Computed values

| Crystal | Symmetry | Case | Theory | Remark | Net magnetic moment [μB/atom] |
|---|---|---|---|---|---|
| Cr2Ge2K2O7 | No. 1 | - | PBE+U | - | 0.00 |
| S2Te2VW | - | 2D slab | r2SCAN | - | 0.11 |
| ZrCrN2 | P-6m2 | - | MS2 | not the ground state | 0.73 |
| manganese thiophosphate | No. 12 | +1.5% [010] uniaxial strain | r2SCAN+rVV10 | - | 0.00 |
| C4FeNb5Rh10 | No. 83 | - | PBE | - | 0.17 |
| Mg2MnO6Ti | No. 123 | - | PBE+U | not the ground state | 0.31 |
| As2CoLi3O8 | No. 14 | - | r2SCAN | - | 0.14 |
| LiO4V2 | No. 11 | -1.5% [001] uniaxial strain | PBE+rVV10L | - | 0.43 |
| LiLa2FeO6 | R-3 | +1.2% biaxial strain in the (0001) plane | r2SCAN | - | 0.30 |
| L12 MnZn3 | No. 221 | - | PBEsol | not the ground state | 0.65 |
| Ca2MnO5Sc | No. 46 | - | PBE+U | - | 0.44 |
| PbVNAs | P3m1 | - | r2SCAN | - | 0.32 |